r²SCAN+rVV10 run on PbBiTe in P3m1 finished: magnetization M = 0.00 Bohr magnetons per atom